ScAg8Zn4 (space group C2/m), neutral Zn-on-Ag antisite (14-fold site), 26-atom cell, from the pure elements by SevenNet-0 (machine-learned potential) → defect formation energy -0.1 eV
yttrium nickel aluminum silicide Y2Ni3AlSi4 (space group #115), neutral aluminum self-interstitial (Al_i), 30-atom supercell, referenced to the pure elements by r2SCAN → defect formation energy 3.0 eV
Ru-Ni-Cu-Al compound Ru2NiCuAl2 (space group #99), neutral aluminum vacancy (V_Al) (14-fold site), 24-atom supercell, referenced to the pure elements by r2SCAN → defect formation energy 4.0 eV
CsGeBrI2 (space group #1), neutral cesium vacancy (V_Cs), 30-atom supercell, referenced to the pure elements by N12 (remark: doubtful: it includes the strain energy of another functional's geometry) → defect formation energy 3.0 eV
Co-Al compound CoAl3 (space group #136), neutral antisite aluminum on the cobalt sublattice (Al_Co), 32-atom cell, Al-rich growth conditions by r2SCAN → defect formation energy 2.0 eV
zirconium copper aluminum germanide Zr3CuAl3Ge2 (space group #189), neutral germanium vacancy (V_Ge), 27-atom supercell, referenced to the pure elements by TM (remark: doubtful: it includes the strain energy of another functional's geometry) → defect formation energy 3.2 eV
filled skutterudite ThFe4P12, neutral phosphorus vacancy (V_P), 34-atom supercell, referenced to the pure elements by PBEsol (remark: doubtful) → defect formation energy 4.2 eV
ordered In0.375Ga0.625Se0.5S0.5 (space group #1), neutral oxygen interstitial (O_i), 32-atom supercell, referenced to the pure elements by r2SCAN+rVV10 (remark: doubtful: it includes the strain energy of another functional's geometry) → defect formation energy -1.8 eV
Hf8C2N3 (space group #12), neutral carbon vacancy (V_C), 26-atom supercell, referenced to the pure elements by r2SCAN → defect formation energy 1.9 eV
scandium bismuth oxide ScBi3O6 (space group #14), neutral bismuth vacancy (V_Bi) (6-fold site), 40-atom supercell, referenced to the pure elements by SevenNet-0 (machine-learned potential) → defect formation energy 2.9 eV
NaHSe (space group #40), neutral selenium vacancy (V_Se), 24-atom supercell, referenced to the pure elements by PET-OMat-S (machine-learned potential) → defect formation energy 2.1 eV
ordered In0.8Al0.2N (space group #8), neutral nitrogen vacancy (V_N) (site 1 of 5), 30-atom supercell, referenced to the pure elements by r2SCAN → defect formation energy 2.4 eV
W-Mo-Ru-Ir compound W3Mo3RuIr (space group #146), neutral antisite ruthenium on the iridium sublattice (Ru_Ir), 32-atom supercell, referenced to the pure elements by PET-MAD-S 1.6 (machine-learned potential) → defect formation energy 0.6 eV
titanium molybdenum carbide Ti3MoC4 (space group #166), neutral antisite titanium on the molybdenum sublattice (Ti_Mo), 32-atom supercell, referenced to the pure elements by r2SCAN → defect formation energy -2.1 eV
ordered GeS0.375Se0.625 (space group #1), neutral germanium self-interstitial (Ge_i), 32-atom supercell, referenced to the pure elements by rVV10 → defect formation energy 2.1 eV
SnGe2Si5 (space group I-42m), neutral Si-on-Ge antisite, 32-atom cell, from the pure elements by PBEsol → defect formation energy 0.0 eV
V-Ir-Rh compound VIr6Rh (space group #123), neutral antisite vanadium on the iridium sublattice (next to 8 Ir, 2 Rh and 2 V), 32-atom supercell, referenced to the pure elements by PBEsol → defect formation energy -1.0 eV
ordered KNa0.5Li0.5Te (space group #115), neutral lithium vacancy (V_Li), 48-atom supercell, referenced to the pure elements by PBEsol → defect formation energy 2.4 eV
Ni-Cu-Al compound NiCuAl3 (space group #160), neutral aluminum vacancy (V_Al) (next to 6 Al, 3 Cu and 3 Ni), 35-atom supercell, referenced to the pure elements by HSE06 (remark: doubtful: it includes the strain energy of another functional's geometry) → defect formation energy 1.6 eV
Ca2AgO6I (space group #146), neutral calcium vacancy (V_Ca) (site 2 of 2), 30-atom supercell, referenced to the pure elements by vdW-DF-cx (remark: doubtful: it includes the strain energy of another functional's geometry) → defect formation energy 9.1 eV
lanthanum uranium oxide La6UO12 (space group #148), neutral hydrogen interstitial (H_i), 38-atom supercell, referenced to the pure elements by MACE-MPA-0 (machine-learned potential) → defect formation energy 0.0 eV
ordered Cd0.75Zn0.25S0.25Te0.75 (space group #160), neutral tellurium self-interstitial (Te_i), 32-atom supercell, referenced to the pure elements by PBEsol → defect formation energy 1.5 eV
ordered NiTe0.5Se1.5, neutral nickel vacancy (V_Ni) (next to 4 Se and 2 Te) in a sheet, 36-atom supercell, referenced to the pure elements by r2SCAN → defect formation energy 1.6 eV
magnesium zinc sulfide Mg2Zn5S7 (space group #160), neutral sulfur vacancy (V_S) (site 3 of 7), 42-atom supercell, referenced to the pure elements by HSE06 (remark: doubtful: it includes the strain energy of another functional's geometry) → defect formation energy 4.1 eV
Co-Zn-Sn compound Co2ZnSn4 (space group #166), neutral antisite zinc on the cobalt sublattice (Zn_Co), 28-atom supercell, referenced to the pure elements by MACE-MPA-0 (machine-learned potential) → defect formation energy 0.5 eV
Cu5Si (space group Cm), neutral Si-on-Cu antisite (site 3 of 5), 36-atom cell, Cu-rich by MS-B86bl (remark: doubtful: it includes the strain energy of another functional's geometry) → defect formation energy 0.3 eV
Ru-Cu-Al compound RuCu3Al6 (space group #156), neutral copper self-interstitial (Cu_i), 40-atom supercell, referenced to the pure elements by r2SCAN → defect formation energy -0.4 eV
double perovskite La2MnNiO6 (space group #14), neutral oxygen self-interstitial (O_i), 40-atom supercell, referenced to the pure elements by r2SCAN (remark: doubtful: the cells may differ in a second way, such as a distortion that only some of them made, so their differences needn't come from the stated change) → defect formation energy 2.1 eV
In4NP3 (space group #38), neutral indium vacancy (V_In) (next to 4 P), 32-atom supercell, referenced to the pure elements by PBEsol → defect formation energy 1.5 eV
Ta-W-Mo-Ru compound Ta2W2MoRu5 (space group #10), neutral antisite molybdenum on the ruthenium sublattice (Mo_Ru) (next to 6 Ru, 4 Ta and 4 W), 30-atom supercell, referenced to the pure elements by r2SCAN → defect formation energy 0.0 eV
CaAg2 (space group Imma), neutral Ca vacancy, 24-atom cell, Ag-rich by r2SCAN+D4 → defect formation energy 1.7 eV
Ti-Ni-Zn compound Ti2Ni9Zn (space group #123), neutral antisite nickel on the titanium sublattice (Ni_Ti), 48-atom supercell, referenced to the pure elements by PBEsol → defect formation energy 2.6 eV